Computed values

Compound & Symmetry & Case & Functional & Remark & Result \\
\hline
monoclinic HfO$_{2}$ & P2$_{1}$/c, no. 14 & Ba–F complex (Ba$_{\mathrm{Hf}}$–F$_{\mathrm{O}}$), on the O site with 3 Hf neighbours at a mean 2.08 Å, net spin 0 μB at charge +1 and 1 μB at charge 0 & r2SCAN meta-GGA & one charge is never the lowest (negative U); this method missed its lab check & transition level above valence band (+1/0) 0.50 eV; transition level below conduction band (+1/0) 4.09 eV \\
ordered AlSb$_{0.125}$As$_{0.875}$ & F$\bar{4}$3m, no. 216 & Zr atom occupying an Al lattice site (Zr$_{\mathrm{Al}}$), an ordered alloy, on the 16e site with 4 As neighbours at a mean 2.48 Å & r2SCAN with HSE06 band edges + a polaron self-interaction correction & less sure for a partly filled d or f shell; this method missed its lab check & transition level above valence band (+1/0) 1.14 eV; transition level below conduction band (+1/0) 0.51 eV \\
beta-Si$_{3}$N$_{4}$ & - & Sr atom occupying a Si lattice site (Sr$_{\mathrm{Si}}$) & HSE06 hybrid DFT & a charge may not be stable; the carriers may be the host's own; the host's gap may be too narrow & transition level above valence band (+4/+3) 0.17 eV; transition level below conduction band (+4/+3) 5.59 eV \\
single-atom Al adsorbate on free-standing puckered SnS monolayer & - & - & HSE06 hybrid DFT & such values missed their lab check & transition level above valence band (+2/+1) 0.24 eV; transition level below conduction band (+2/+1) 1.99 eV; transition level relative to the vacuum level (+2/+1) -4.97 eV; transition level above valence band (+1/-1) 1.63 eV; transition level below conduction band (+1/-1) 0.60 eV; transition level relative to the vacuum level (+1/-1) -3.58 eV \\